DFT results

SnAu2Mg (Fm-3m), (1 1 0) facet, 9.5 Å film by optB86b-vdW -> work function 4.44 eV